Calculations on the reaction InCp → In* + C5H5* (InCp = (cyclopentadienyl)indium) at a full inhibitor layer of (dimethylamino)trimethylsilane (bound by SiMe3(NMe2) → SiC5H14N* + ½ H2; 2.0 per nm²), less one molecule per cell, on bare Mo(110) slab (surface cell area 1.54 nm², p = 10 Pa) with transition-state theory on rev-vdW-DF2//r²SCAN+rVV10 (remark: not checked against measurements; with estimated vibrations) yield an Arrhenius activation energy for reaction from the adsorbed state (250 °C) of 0.28 eV, a log10 of the rate constant from the adsorbed state in s⁻¹ at 250 °C of 10.5, a log10 of the reverse rate constant in s⁻¹ at 250 °C of 5.4 and a log10 of the reaction probability per surface collision at 250 °C of 0.0. Calculations on the reaction Mo(CO)6 → Mo(CO)5* + CO* at a full inhibitor layer of aniline (bound by aniline → C6H6N* + ½ H2; 4.5 per nm²) on bare TiN(100) (1.78 nm² cell, gas at 10 Pa) with transition-state theory on optB88-vdW//r²SCAN+rVV10 (remark: not checked against measurements; from a constrained structure, not a true saddle; the inhibitors move aside, over an unknown barrier; with estimated vibrations) yield an Arrhenius activation energy for reaction from the adsorbed state (250 °C) of 4.18 eV, a log10 of the rate constant from the adsorbed state in s⁻¹ at 250 °C of -29.7 and a log10 of the reaction probability per surface collision at 250 °C of -43.1. Calculations on the reaction Ru(EtCp)2 → C14H17Ru* + H* (by C-H scission; Ru(EtCp)2 = bis(ethylcyclopentadienyl)ruthenium) at a full inhibitor layer of CF3C2H4SH (bound by CF3C2H4SH → C3H4SF3* + ½ H2; 5.7 per nm²), less one molecule per cell, on bare Ru(0001) slab (surface cell area 1.57 nm², p = 10 Pa) with transition-state theory on r²SCAN+rVV10 (remark: not checked against measurements; the reference layer relaxed to a lower form; with estimated vibrations) yield an Arrhenius activation energy for reaction from the adsorbed state (250 °C) of 1.35 eV, a log10 of the first-order pre-exponential factor for reaction of the adsorbed species in s⁻¹ at 250 °C of 12.8, a log10 of the rate constant from the adsorbed state in s⁻¹ at 250 °C of -0.2, a log10 of the reverse rate constant in s⁻¹ at 250 °C of 9.5 and a log10 of the reaction probability per surface collision at 250 °C of -11.9. Calculations on the reaction MoOF3* + H2 → MoHOF2* + HF on AlN(0001) with 0.75 ML NH2 and 0.25 ML NH3 on the surface Al atoms, after the reaction N-H* + MoOF4 → N-MoOF3* + HF (surface cell area 1.00 nm², p = 10 Pa) with transition-state theory on ωB97M-V//r²SCAN+rVV10 (remark: not checked against measurements; the polar slab has an unscreened field; the precursor's own reaction is doubtful; the reference surface relaxed to a lower form) yield an Arrhenius activation energy for reaction from the adsorbed state (250 °C) of 1.46 eV, a log10 of the rate constant from the adsorbed state in s⁻¹ at 250 °C of -3.9, a log10 of the reverse rate constant in s⁻¹ at 250 °C of 8.5, an Arrhenius desorption energy E_des of the gaseous product, T = 250 °C of 0.35 eV, a log10 k_des (k_des in s⁻¹) for the gaseous product at 250 °C of 11.6 and a log10 of the reaction probability per surface collision at 250 °C of -16.8. With transition-state theory on rev-vdW-DF2//r²SCAN+rVV10, we obtain for the reaction O-H* + MoO2(acac)2 → O-MoO2(acac)* + Hacac (MoO2(acac)2 = bis(acetylacetonato)dioxomolybdenum) on hydroxylated ZrO2(-111) in the monoclinic phase, with 4.5 bridging OH/nm² (surface cell area 1.33 nm², p = 10 Pa) (remark: this method missed its lab check on sticking probabilities; includes a rearrangement of the surface; with estimated vibrations) an Arrhenius activation energy for reaction from the adsorbed state (250 °C) of 0.80 eV and a log10 of the rate constant from the adsorbed state in s⁻¹ at 250 °C of 6.6. With transition-state theory on rev-vdW-DF2//r²SCAN+rVV10, we obtain for the reaction O-H* + MoCl5 → O-MoCl4* + HCl at a full inhibitor layer of (dimethylamino)trimethylsilane (bound by SiMe3(NMe2) + H* → SiC3H9* + C2H7N; 2.3 per nm²), less one molecule per cell, on rutile SnO2(110) with 4.7 nm⁻² terminal OH and 4.7 nm⁻² bridging OH (surface cell area 1.29 nm², p = 10 Pa) (remark: not checked against measurements; sensitive to the slab's thickness; with estimated vibrations) an Arrhenius activation energy for reaction from the adsorbed state (400 °C) of 0.84 eV, a log10 of the rate constant from the adsorbed state in s⁻¹ at 400 °C of 6.9, a log10 of the reverse rate constant in s⁻¹ at 400 °C of 5.3 and a log10 of the reaction probability per surface collision at 400 °C of -2.2. Calculations on the reaction Ru(acac)2* + H2 → RuH(acac)* + Hacac on amorphous Ta2O5 with 4.7 OH per nm², carrying the product of O-H* + Ru(acac)3 → O-Ru(acac)2* + Hacac (surface cell area 1.27 nm², p = 10 Pa) with transition-state theory on HSE06-D3(BJ)//r²SCAN+rVV10 (remark: not checked against measurements; a higher saddle may lie on the way; an unconfirmed saddle; from a constrained structure, not a true saddle; one patch of a glass that a learned potential made; the slab has a lower form) yield an Arrhenius activation energy for reaction from the adsorbed state (250 °C) of 1.36 eV, a log10 of the rate constant from the adsorbed state in s⁻¹ at 250 °C of -0.4 and a log10 of the reverse rate constant in s⁻¹ at 250 °C of 12.1. Calculations on the reaction [C6H5N]H* + Hf(NEtMe)4 → [C6H5N]Hf(NEtMe)3* + HNEtMe (Hf(NEtMe)4 = tetrakis(ethylmethylamido)hafnium) at a full inhibitor layer of aniline (bound by aniline → C6H6N* + ½ H2; 2.7 per nm²) on bare W(110) slab (surface cell area 1.48 nm², p = 10 Pa) with transition-state theory on rev-vdW-DF2//r²SCAN+rVV10 (remark: not checked against measurements; with estimated vibrations) yield an Arrhenius activation energy for reaction from the adsorbed state (250 °C) of 0.64 eV, a log10 of the rate constant from the adsorbed state in s⁻¹ at 250 °C of 3.2, a log10 of the reverse rate constant in s⁻¹ at 250 °C of 12.1 and a log10 of the reaction probability per surface collision at 250 °C of -9.9.